Simulation summary

MoOF4* + Si* → MoOF3* + SiF* step on the (110) surface of Mo by RPBE//rev-vdW-DF2 (remark: the saddle is mainly another motion than the bond's breaking) => activation energy E_a (reference: reactants adsorbed separately) 0.46 eV
the reaction Ru(EtCp)(dmpd)* + O* → Ru(cyclo[C(CHCH3)CHCHCHCH])(dmpd)* + OH* on Ru(0001) precovered with 7.5 O per nm², 1.59 nm² cell, dmpd: 2,4-dimethylpentadienyl by RPBE//rev-vdW-DF2 (remark: the barrier may be too high, as the path starts above the reactants' lowest state) => activation energy E_a (reference: reactants adsorbed separately) 0.85 eV